[transition-state theory on optB88-vdW//r2SCAN+rVV10] amorphous SiO2 with 4.1 OH/nm², reaction O-H* + Ru(acac)2(CO)2 → O-Ru(acac)(CO)2* + Hacac (Ru(acac)2(CO)2 = bis(acetylacetonato)dicarbonylruthenium) at a full inhibitor layer of (dimethylamino)trimethylsilane (bound by SiMe3(NMe2) + H* → SiC3H9* + C2H7N; 2.8 per nm²), 1.45 nm² cell, gas at 10 Pa (remark: not checked against measurements; from a constrained structure, not a true saddle; one patch of a glass that a learned potential made; the slab has a lower form; with estimated vibrations): log10 of the first-order rate constant for reaction of the adsorbed species, in s⁻¹, at 250 °C = -28.0